Simulation summary

According to PET-OMat-S (machine-learned potential), VPt4 (C2/m) has an isotropic shear modulus μ (Hill approximation) of 82.58 GPa, a polycrystalline Young's modulus (Hill) of 221.7 GPa, a highest Γ-point phonon frequency of the simulation cell of 192.7 cm⁻¹, a polycrystalline Poisson's ratio ν (Hill average) of 0.343, a polycrystalline longitudinal elastic wave velocity vl of 4.335 km s⁻¹ and a vt (polycrystal) of 2.122 km s⁻¹.
According to PBEsol, Zn2SeO (P-4m2) has an isotropic shear modulus μ (Hill approximation) of 31.01 GPa, a polycrystalline Young's modulus (Hill) of 83.84 GPa, a C11 of 159.3 GPa, a C12 of 69.83 GPa and a C13 of 79.23 GPa.
At the PET-OMat-S (machine-learned potential) level, MnNi2Al3 (P4/mmm) shows an isotropic shear modulus μ (Hill approximation) of 73.51 GPa, a polycrystalline Young's modulus (Hill) of 190.2 GPa, a C11 of 233.5 GPa, a C12 of 104.3 GPa, a C13 of 133.9 GPa and a C33 of 176.1 GPa.
At the MACE-MPA-0 (machine-learned potential) level, Hf8CoPd3 (P4/mmm) shows an isotropic shear modulus μ (Hill approximation) of 53.37 GPa, a polycrystalline Young's modulus (Hill) of 141.7 GPa, a C11 of 215.4 GPa, a C12 of 78.01 GPa, a C13 of 118.5 GPa and a C33 of 173.4 GPa.
According to SevenNet-0 (machine-learned potential), WRu5Si4 (P4/mmm) has an isotropic shear modulus μ (Hill approximation) of 56.04 GPa, a polycrystalline Young's modulus (Hill) of 157.4 GPa, a C11 of 342.6 GPa, a C12 of 223.7 GPa, a C13 of 244.7 GPa and a C33 of 370.4 GPa.
At the MACE-MPA-0 (machine-learned potential) level, WRu3NiSi5 (P4mm) shows an isotropic shear modulus μ (Hill approximation) of 73.68 GPa, a polycrystalline Young's modulus (Hill) of 202.1 GPa, a C11 of 368.4 GPa, a C12 of 198.7 GPa, a C13 of 197.8 GPa and a C33 of 442.5 GPa.
At the PET-MAD-S 1.6 (machine-learned potential) level, Ru2As3N (Pm) shows an isotropic shear modulus μ (Hill approximation) of 113.2 GPa, a polycrystalline Young's modulus (Hill) of 278.8 GPa, a polycrystalline Poisson's ratio ν (Hill average) of 0.232, a polycrystalline longitudinal elastic wave velocity vl of 6.264 km s⁻¹, a vt (polycrystal) of 3.700 km s⁻¹ and a θD^el of 497.5 K.
According to MACE-MPA-0 (machine-learned potential), Ta3NbRu2 (C2/m) has an isotropic shear modulus μ (Hill approximation) of 73.66 GPa, a polycrystalline Young's modulus (Hill) of 202.1 GPa, a highest Γ-point phonon frequency of the simulation cell of 236.7 cm⁻¹, a total energy with respect to the Amm2-ordered phase of -0.972 meV atom⁻¹, a polycrystalline Poisson's ratio ν (Hill average) of 0.372 and a polycrystalline longitudinal elastic wave velocity vl of 5.086 km s⁻¹.
At the MACE-MPA-0 (machine-learned potential) level, ZrMoGaC (P3m1) shows an isotropic shear modulus μ (Hill approximation) of 63.69 GPa, a polycrystalline Young's modulus (Hill) of 163.5 GPa, a C11 of 211.2 GPa, a C12 of 78.37 GPa, a C13 of 93.50 GPa and a C33 of 180.0 GPa.
At the SevenNet-l3i5 (machine-learned potential) level, HgZrF6 (P-31c) shows an isotropic shear modulus μ (Hill approximation) of 10.26 GPa, a polycrystalline Young's modulus (Hill) of 22.86 GPa, a C11 of 15.20 GPa, a C12 of 0.90 GPa, a C13 of 8.23 GPa and a C33 of 39.89 GPa.
At the PBEsol level, MgHgPb2As4 (I-4) (in the MgHgSn2As4 lattice) shows an isotropic shear modulus μ (Hill approximation) of 15.84 GPa, a polycrystalline Young's modulus (Hill) of 43.69 GPa, a C11 of 72.98 GPa, a C12 of 55.01 GPa, a C13 of 53.33 GPa and a C33 of 72.29 GPa.
According to MEAM (force field), Mn5FeCo6 (Cmmm) has an isotropic shear modulus μ (Hill approximation) of 41.17 GPa, a polycrystalline Young's modulus (Hill) of 114.9 GPa, a polycrystalline Poisson's ratio ν (Hill average) of 0.395, a polycrystalline longitudinal elastic wave velocity vl of 5.353 km s⁻¹, a vt (polycrystal) of 2.228 km s⁻¹ and a θD^el of 333.3 K.
At the MACE-MPA-0 (machine-learned potential) level, Ru4Cu (I4/m) shows an isotropic shear modulus μ (Hill approximation) of 129.3 GPa, a polycrystalline Young's modulus (Hill) of 334.5 GPa, a C11 of 411.7 GPa, a C12 of 193.6 GPa, a C13 of 208.1 GPa and a C33 of 385.7 GPa.
At the SevenNet-0 (machine-learned potential) level, ScHOSe (P21/m) shows an isotropic shear modulus μ (Hill approximation) of 27.22 GPa, a polycrystalline Young's modulus (Hill) of 73.51 GPa, a polycrystalline Poisson's ratio ν (Hill average) of 0.350, a polycrystalline longitudinal elastic wave velocity vl of 5.429 km s⁻¹, a vt (polycrystal) of 2.606 km s⁻¹ and a θD^el of 356.9 K.
According to MACE-MPA-0 (machine-learned potential), Ni4Au3In3 (P2/m) has an isotropic shear modulus μ (Hill approximation) of 31.07 GPa, a polycrystalline Young's modulus (Hill) of 84.52 GPa, a polycrystalline Poisson's ratio ν (Hill average) of 0.360, a polycrystalline longitudinal elastic wave velocity vl of 3.550 km s⁻¹, a vt (polycrystal) of 1.661 km s⁻¹ and a θD^el of 215.4 K.
According to optPBE-vdW, SrLiP (P63/mmc) (in the SrLiAs lattice) has an isotropic shear modulus μ (Hill approximation) of 30.50 GPa, a polycrystalline Young's modulus (Hill) of 70.01 GPa, a C11 of 79.56 GPa, a C12 of 14.25 GPa and a C13 of 13.39 GPa.
At the r2SCAN level, SnGe7 (P-4m2) shows an isotropic shear modulus μ (Hill approximation) of 46.89 GPa, a polycrystalline Young's modulus (Hill) of 113.6 GPa, a C11 of 133.5 GPa, a C12 of 20.97 GPa, a C13 of 42.12 GPa and a C33 of 112.9 GPa.
According to PET-OMAD-S (machine-learned potential), Mg2Hf4CN (P-3m1) has an isotropic shear modulus μ (Hill approximation) of 58.21 GPa, a polycrystalline Young's modulus (Hill) of 145.4 GPa, a C11 of 206.1 GPa, a C12 of 65.72 GPa, a C13 of 45.42 GPa and a C33 of 155.8 GPa.
According to SevenNet-l3i5 (machine-learned potential), Ba2UCoS6 (Fm-3m) has an isotropic shear modulus μ (Hill approximation) of 27.87 GPa, a polycrystalline Young's modulus (Hill) of 72.78 GPa, a C11 of 94.99 GPa, a C12 of 46.26 GPa, a C44 of 30.48 GPa and a polycrystalline Poisson's ratio ν (Hill average) of 0.306.
According to r2SCAN, BaSrHgGe (F-43m) (in the BaSrHgSn lattice) has an isotropic shear modulus μ (Hill approximation) of 16.40 GPa, a polycrystalline Young's modulus (Hill) of 39.53 GPa, a C11 of 53.44 GPa, a C12 of 6.83 GPa and a C44 of 12.92 GPa.
According to PET-OMat-S+D3(BJ) (machine-learned potential), Al4P3As (R3m) has an isotropic shear modulus μ (Hill approximation) of 44.67 GPa, a polycrystalline Young's modulus (Hill) of 113.8 GPa, a C11 of 152.4 GPa, a C12 of 54.06 GPa, a C13 of 44.58 GPa and a C33 of 163.6 GPa.
At the PET-OMat-S (machine-learned potential) level, Ag2FeCuAs2O8 (P-4) (remark: doubtful: it relaxed to a cell whose proportions differ from the given one's by over 8%) shows an isotropic shear modulus μ (Hill approximation) of 14.77 GPa, a polycrystalline Young's modulus (Hill) of 40.30 GPa, a C11 of 116.1 GPa, a C12 of 75.28 GPa, a C13 of 46.05 GPa and a C33 of 35.31 GPa.
According to PET-OMat-S (machine-learned potential), SrCaFeGeO6 (P4/nmm) has an isotropic shear modulus μ (Hill approximation) of 92.79 GPa, a polycrystalline Young's modulus (Hill) of 226.0 GPa, a highest Γ-point phonon frequency of the simulation cell of 746.2 cm⁻¹, a total energy with respect to the F-43m-ordered phase of -3.152 meV atom⁻¹, a polycrystalline Poisson's ratio ν (Hill average) of 0.218 and a polycrystalline longitudinal elastic wave velocity vl of 7.111 km s⁻¹.
According to r2SCAN, Co2NiPtAl4 (Pmm2) (remark: doubtful) has an isotropic shear modulus μ (Hill approximation) of 97.79 GPa, a polycrystalline Young's modulus (Hill) of 248.5 GPa, a polycrystalline Poisson's ratio ν (Hill average) of 0.271, a polycrystalline longitudinal elastic wave velocity vl of 6.223 km s⁻¹, a vt (polycrystal) of 3.490 km s⁻¹ and a θD^el of 499.6 K.
At the HSE06 level, ThBi (P63/mmc) shows an isotropic shear modulus μ (Hill approximation) of 29.63 GPa, a polycrystalline Young's modulus (Hill) of 78.19 GPa, an energy relative to the CsCl-type phase of -8.21 meV atom⁻¹, a polycrystalline Poisson's ratio ν (Hill average) of 0.320, a polycrystalline longitudinal elastic wave velocity vl of 3.252 km s⁻¹ and a vt (polycrystal) of 1.675 km s⁻¹.
At the PET-OMat-S (machine-learned potential) level, FeRh2In (Pm-3m) shows an isotropic shear modulus μ (Hill approximation) of 57.25 GPa, a polycrystalline Young's modulus (Hill) of 154.2 GPa, a highest Γ-point phonon frequency of the simulation cell of 238.3 cm⁻¹, a total energy with respect to the Fm-3m-ordered phase of -10.21 meV atom⁻¹ and a polycrystalline Poisson's ratio ν (Hill average) of 0.347.
According to SevenNet-l3i5 (machine-learned potential), Ir3PtNi2 (P3m1) has an isotropic shear modulus μ (Hill approximation) of 87.68 GPa, a polycrystalline Young's modulus (Hill) of 236.6 GPa, a C11 of 413.5 GPa, a C12 of 240.9 GPa, a C13 of 168.2 GPa and a C33 of 387.8 GPa.
According to PET-OMat-S (machine-learned potential), PdCo4 (I4/m) has an isotropic shear modulus μ (Hill approximation) of 77.50 GPa, a polycrystalline Young's modulus (Hill) of 201.2 GPa, a C11 of 252.2 GPa, a C12 of 109.7 GPa, a C13 of 137.9 GPa and a C33 of 221.7 GPa.
According to EAM (force field), Ta3Au2 (I4/mmm) (remark: doubtful: it relaxed to a cell whose proportions differ from the given one's by over 8%) has an isotropic shear modulus μ (Hill approximation) of 43.40 GPa, a polycrystalline Young's modulus (Hill) of 119.3 GPa, a C11 of 193.6 GPa, a C12 of 138.3 GPa, a C13 of 144.8 GPa and a C33 of 185.1 GPa.
According to PBEsol, Cs2AlGaS4 (C2) has an isotropic shear modulus μ (Hill approximation) of 5.07 GPa, a polycrystalline Young's modulus (Hill) of 13.60 GPa, a polycrystalline Poisson's ratio ν (Hill average) of 0.342, a polycrystalline longitudinal elastic wave velocity vl of 2.650 km s⁻¹ and a vt (polycrystal) of 1.300 km s⁻¹.
According to LDA, Sc2MnCuC (P4/mmm) (remark: not the ground state; doubtful) has an isotropic shear modulus μ (Hill approximation) of 73.47 GPa, a polycrystalline Young's modulus (Hill) of 188.8 GPa, a C11 of 296.3 GPa, a C12 of 35.25 GPa, a C13 of 63.04 GPa and a C33 of 430.5 GPa.
According to optPBE-vdW, In4P2AsSb (P3m1) has an isotropic shear modulus μ (Hill approximation) of 22.10 GPa, a polycrystalline Young's modulus (Hill) of 57.29 GPa, a C11 of 77.47 GPa, a C12 of 36.29 GPa, a C13 of 24.97 GPa and a C33 of 94.65 GPa.